| crystal | space group | functional | result | expt. |
|---|---|---|---|---|
| Mg<sub>3</sub>Se<sub>2</sub>S | P-3m1 | HSE06 | calculated lowest direct bandgap 3.71 eV; calculated energy gap including spin-orbit interaction 2.66 eV | - |
| GaAuO<sub>2</sub> | P6<sub>3</sub>/mmc | r2SCAN | calculated lowest direct bandgap 2.10 eV | - |
| witherite (BaCO<sub>3</sub>) | - | HSE06 | calculated lowest direct bandgap 6.27 eV; calculated energy gap including spin-orbit interaction 6.27 eV | - |
| PtSr<sub>4</sub>O<sub>6</sub> | R-3c | HSE06 | calculated lowest direct bandgap 3.97 eV | - |
| vacancy-ordered double perovskite K2TiCl6 | - | HSE06 | calculated lowest direct bandgap 3.41 eV | - |
| Li4Sr3Ge2N6 | C2/m | HSE06 | calculated lowest direct bandgap 3.62 eV; calculated energy gap including spin-orbit interaction 3.39 eV | - |
| 2H-AlAuO<sub>2</sub> | - | HSE06 | calculated lowest direct bandgap 2.59 eV; calculated energy gap including spin-orbit interaction 1.73 eV | - |
| AgMg2AlS4 | I-42m | HSE06 | calculated lowest direct bandgap 3.76 eV; calculated energy gap including spin-orbit interaction 3.54 eV | - |
| Ca<sub>2</sub>SiO<sub>4</sub> | Fd-3m | HSE06 | calculated lowest direct bandgap 4.42 eV; mass density 3.37 g/cc | Ca2SiO4 (orthorhombic): density 2.97 g/cm³ (second of two orthorhombic forms listed) |
| TiPb<sub>3</sub>O<sub>5</sub> | P4mm | HSE06 | calculated lowest direct bandgap 2.51 eV; calculated energy gap including spin-orbit interaction 2.06 eV; mass density 7.83 g/cc; formation energy ΔE<sub>cp</sub> relative to the most competing phases 99 meV atom⁻¹ | - |
| Ta<sub>2</sub>Sr<sub>3</sub>O<sub>8</sub> | C2/c | HSE06 | calculated lowest direct bandgap 5.67 eV; calculated energy gap including spin-orbit interaction 5.66 eV; mass density 6.28 g/cc; formation energy ΔE<sub>cp</sub> relative to the most competing phases 48 meV atom⁻¹ | - |
| corundum-type In<sub>2</sub>O<sub>3</sub> | R-3c | HSE06 | calculated lowest direct bandgap 2.74 eV | In2O3 (cubic, Ia-3): band gap 2.8 eV (direct) |